We ran r²SCAN on Si-terminated fluorite NiSi2(111) under a thin melt-quenched SiO2 layer (layer of 40 atoms per nm², mean of 2 samples, cut with its top layer 0.78 Å above the next (Ni) layer, 151 Å² surface cell) (remark: a learned potential made the layer) and found that its average Ni-Si bonding distance, added atoms to substrate atoms is 2.49 Å, its average Si-O bonding distance, added atoms to substrate atoms is 1.71 Å and its average Si-Si bond length between deposited atoms and substrate atoms is 2.47 Å.
We ran rev-vdW-DF2//PBE0-D3(BJ) on the gas-phase reaction AlH2(dmap) → AlH2(CH3NCH2CH(CH3)O) + CH3 (dmap: 1-dimethylamino-2-propoxide) (remark: not checked against measurements) and found that its ΔH_rxn at 298 K is 302.8 kJ/mol.
We ran r²SCAN on NbAl3 (I4/mmm) (D022 structure, in tension along [110], other stresses relaxed) and found that its transverse strain along [001] at 1% tensile strain is -0.2 %, its transverse strain along [001] at 2.5% tensile strain is -0.4 %, its transverse strain along [001] at 5% tensile strain is -0.8 %, its transverse strain along [001] at 7.5% tensile strain is -1.2 %, its transverse strain along [001] at 10% tensile strain is -1.7 % and its transverse strain along [001] at 12.5% tensile strain is -2.1 %.
When the reaction SiH2(g) + CH3* → CH2(SiH3)* (insertion in a surface bond) at a surface C atom at a step's edge on otherwise hydrogen-terminated 4H-SiC(0001) surface with steps one bilayer high (H on an adjacent C, 2.62 nm² surface cell) is calculated with r²SCAN+rVV10 (remark: not checked against measurements; a structure isn't fully relaxed), the TS energy vs. separated reactants is 0.27 eV.
When anti-aligned bilayer HfS2 under interlayer sliding (initial stacking AbC AcB, final stacking AbC BaC) (4 GPa pressure applied perpendicular to the layers, first letter is the lowest site, anion sites in capitals) is calculated with DFT-LDA (remark: not checked against measurements), the shear domain wall energy γDW from the Frenkel-Kontorova model is 1.089 eV/nm, the γDW (tensile, Frenkel-Kontorova) is 1.694 eV/nm and the Frenkel–Kontorova width of a tensile-type domain wall is 4.49 nm.
When a vacancy on P's site in zinc-blende boron monophosphide (F-43m) (charge state +1, free-carrier scattering neglected) is calculated with HSE06 (partly with r²SCAN force constants) + T-matrix and Boltzmann transport (remark: the same calculation in r2SCAN missed its lab check on dopants that give free carriers; from a small supercell, whose images affect the defect strongly; a lower structure may have been missed; this charge state may not be the stable one), the defect density threshold for 10% suppression of κph at room temperature is 1.8e+18 cm⁻³ and the defect density threshold for 50% suppression of κph at room temperature is 2.6e+19 cm⁻³.
We ran ωB97X-D3(BJ) on the gas-phase reaction Hf(CH3)2Cp2 + SiH(NH2)3 → HfH(CH3)Cp2 + Si(CH3)(NH2)3 (second reactant: a molecular model of a hydride on nitride; surface modeled: silicon nitride) and found that its Hf-H distance (new bond, first product) is 1.86 Å, its first-product Mayer bond order for the newly created Hf–H bond is 0.96, its charge on Hf in the first product from Hirshfeld population analysis is 0.47 e, its Si-C distance (new bond, second product) is 1.87 Å, its Si–C Mayer bond order in the second product (new bond) is 1.12 and its Hirshfeld charge of the silicon atom in the second product is 0.45 e.
We ran RPBE on rescaled r²SCAN geometries on a free-standing 3.92 nm thick (111) film of copper (Fm-3m) (19-layer slab) (remark: this method missed its lab check on elements' work functions) and found that its workfunction ϕ is 4.58 eV.